r²SCAN + SOC predicts that electrons in orthorhombic LuIrSi (Pnma, orthorhombic) (remark: The undoped crystal's own electrons and holes change the coefficient by 10 μV/K or more up to 10²¹ per cm³ at 300 K, up to 10²¹ at 600 K and up to 10²¹ at 900 K, and the second set's often at heavier doping and lower temperature too. Those values hang on the overlap, and on giving electrons and holes the same relaxation time. HSE06 gives these bands no gap) has a Seebeck coefficient at 600 K and a carrier concentration of 1e+18 cm⁻³ of -10 uV/K, a Seebeck coefficient at 600 K and a carrier concentration of 1e+19 cm⁻³ of -10 uV/K, a Seebeck coefficient at 600 K and a carrier concentration of 1e+20 cm⁻³ of -10 uV/K and a Seebeck coefficient at 600 K and a carrier concentration of 1e+21 cm⁻³ of -10 uV/K.